Calculated properties

Calculations on Nb₂NiS₄Se₂ (C2/m, #12) with r²SCAN+rVV10 yield a bulk modulus of 44 GPa. Calculations on MgSc₃Zn₄ (I4/mmm, #139) with r²SCAN yield a mean Bader basin volume (Sc) of 12.3 Å³, a mean Bader basin volume (Mg) of 6.2 Å³ and a mean Bader basin volume (Zn) of 25.1 Å³. With r²SCAN shifted to the HSE06 gap + SOC, we obtain for Tl2U3HfO12 (R-3m) an onset of direct absorption at 1 per μm of 3.41 eV, a computed onset above band gap of 0.29 eV, an onset of direct absorption at 10 per μm of 4.29 eV, a direct absorption at 589 nm of 0.00 per μm and an efficiency of an ideal solar cell 0.5 μm thick by direct absorption of 1.6 %. With r²SCAN, we obtain for the 121Sb Mössbauer parameters of gamma-antimony(III) oxide a mean isomer shift against InSb of -3.64 mm/s. With r²SCAN, we obtain for In₂Mg₄Sn₃ (P1̄, #2) an elastic constant (C24) of 0.7 GPa, an elastic constant (C25) of -0.6 GPa, an elastic constant (C26) of 0.8 GPa, an elastic constant (C34) of -0.8 GPa, an elastic constant (C35) of 0.7 GPa and an elastic constant (C36) of -0.4 GPa. Calculations on Cu₂Sr (P6/mmm, #191) with r²SCAN yield a width of hyperbolic range of 0.00 eV and a mean interband ε2 from 800 to 2500 nm of 20. Calculations on EuHO₁₂P₄ (P1̄, #2) with r²SCAN yield a hole mass (at 9° from b) of 34 m_e. With r²SCAN+rVV10, we obtain for Bi₆Ca₂In (C2/m, #12) (remark: metallic, and in good metals electrons carry most of the heat) a bulk over shear modulus of 2.49, a longitudinal sound speed of 2.52 km/s, a transverse sound speed of 1.29 km/s, a mean sound speed of 1.45 km/s, a Debye temperature of 137 K and a minimum lattice thermal conductivity of 0.29 W/(m K). With HSE06, we obtain for CeGeH₂Ru (Cmcm, #63) a computed band gap of 0.00 eV. Calculations on Ba₂Bi₄CaPd₃ (P4̄m2, #115) with r²SCAN+rVV10 yield a permittivity at 633 nm (ε1) of 3.4 and a permittivity at 633 nm (ε2) of 8.4. With r²SCAN, we obtain for BaPt₉Sc₂ (R3̄m, #166) an electrons per atom (filled shells, Ba 5p) of 6.0, a band centre from the Fermi level (filled shells, Ba 5p) of -12.68 eV, an electrons per atom (filled shells, Sc 3d) of 1.7, a band centre from the Fermi level (filled shells, Sc 3d) of -2.86 eV, an electrons per atom (filled shells, Pt 5d) of 9.0 and a band centre from the Fermi level (filled shells, Pt 5d) of -3.40 eV. Calculations on La2N2S (C2/c) with r²SCAN yield a field gradient Vzz (La) of -10.6 ×10²¹ V/m², a field gradient's asymmetry (La) of 0.85, a quadrupole coupling size (La) of 52.8 MHz, a highest NQR line (La) of 10.4 MHz, a field gradient Vzz (N) of 5.11 ×10²¹ V/m² and a field gradient's asymmetry (N) of 0.24.